Q: What does rev-vdW-DF2 give for decomposition of adsorbed W(CH3)Cl4 to adsorbed WCl4 and adsorbed CH3 on the W(110) surface?
A: The W-C bond length in the transition state (breaking bond) is 2.62 Å, the transition-state imaginary-mode wavenumber with immobile slab atoms, sign dropped is 40 1/cm, the Bader charge on the adsorbate in the transition state (net) is -1.62 e and the zero-point energy correction to the forward activation energy is -0.09 eV.